Simulation summary

We ran harmonic transition-state theory on optB88-vdW//rev-vdW-DF2 on the reaction AlI2* → AlI* + I* on Mo(321) (remark: the same calculation in rev-vdW-DF2 missed its lab check on barriers; a bond is so stretched that an adsorbate may be little more than its pieces; no saddle, as the path falls straight to the products) and found that its log₁₀ of the forward rate constant kf (s⁻¹) at 200 °C is 12.7, its log₁₀ of the forward rate constant kf (s⁻¹) at 300 °C is 12.6 and its log₁₀ of the forward rate constant kf (s⁻¹) at 400 °C is 12.5. We ran harmonic transition-state theory on r²SCAN+rVV10//rev-vdW-DF2 on the reaction CH3CH(O)CH2N(CH2)CH2* → CH3CH(O)CH2NCH2* + CH2* on Ni-terminated δ-Ni2Si(100) (axes b < a < c) (remark: the same calculation in rev-vdW-DF2 missed its lab check on barriers) and found that its log₁₀ of the forward rate constant kf (s⁻¹) at 200 °C is 0.4, its log₁₀ of the forward rate constant kf (s⁻¹) at 300 °C is 2.6, its log₁₀ of the forward rate constant kf (s⁻¹) at 400 °C is 4.3 and its log10 of the reverse rate constant in s⁻¹ at 300 °C, per site at unit coverages is 2.5.